DFT results

Task: estimate the rev-vdW-DF2 result for the dissociation of adsorbed CH3CH into adsorbed CH3C and H on Ir(100) (remark: not checked against measurements).
Answer: energy of reaction with all species adsorbed separately -0.82 eV

Task: estimate the optB88-vdW//rev-vdW-DF2 result for the reaction ZrHCpCl2* + H* → ZrCpCl2* + H2* on Al-terminated D023-ZrAl3(110) (remark: this method puts whole depositions too far uphill).
Answer: energy of reaction with all species adsorbed separately 0.70 eV

Q: What does RPBE//rev-vdW-DF2 give for the reaction Rh(CH2CHCH2)2* + H* → Rh(CH2CHCH2)* + CH3CHCH2* on the Rh(100) surface (remark: this method puts whole depositions too far uphill)?
A: The energy of reaction with all species adsorbed separately is 0.08 eV.